Calculated properties

Pb<sub>4</sub>SnSe<sub>5</sub> (space group R-3m), point defect Sb<sub>Pb</sub> (site 1 of 2), doped with 25% antimony; PBE; calculated occupied-unoccupied gap: 0.000 eV
gamma-LiFeO<sub>2</sub> (space group I4<sub>1</sub>/amd), (001) slab, film thickness 4.2 Å; PBE (remark: not the ground state); magnetization M: 1.07 Bohr magnetons per atom
CdI<sub>2</sub>, sheet; HSE06; calculated widest DOS gap near the Fermi level E<sub>F</sub>: 3.473 eV; calculated occupied-unoccupied gap: 3.473 eV
AgCuAl<sub>2</sub> (space group P4mm), (110) slab, film thickness 7.9 Å; PBEsol; work function φ: 4.40 eV